compound & method & remark & result \\
\hline
one Ta atom on an ideal, vacancy-free GaSe ML membrane (freestanding) & rev-vdW-DF2 on r2SCAN+rVV10 geometries & the same calculation in r2SCAN+rVV10 missed its lab check; a lower state that displaces an atom of the sheet isn't counted & E_b at the lowest-energy site, relative to the free atom (positive = bound) 4.66 eV \\
one Ni atom on an ideal, vacancy-free GaSe ML membrane (freestanding) & HSE06+rVV10 on r2SCAN+rVV10 geometries & the same calculation in r2SCAN+rVV10 missed its lab check & E_b at the lowest-energy site, relative to the free atom (positive = bound) 3.13 eV; penetration transition-state energy vs. free atom -1.64 eV \\